N12 run on In5N2AsSb2 (space group Cm), (010) facet, 6.0 Å film finished: computed band gap E_g = 0.47 eV
LDA run on HgZnO2 (space group I-42d), (110) facet, 8.8 Å film finished: computed band gap E_g = 1.16 eV